TiRuO4 in Cmmm by r²SCAN → net magnetization 0.00 μB/atom
trigonal Cs₃Pb₂Pd₆Sn₂Tl₂ in P3̄m1, #164 by r²SCAN+rVV10 → net magnetization 0.00 μB/atom
orthorhombic S₂Sc₃Se in Immm, #71 by r²SCAN → net magnetization 0.00 μB/atom
monoclinic Cs₂Hf₇O₁₅ in C2/m, #12 by r²SCAN → net magnetization 0.00 μB/atom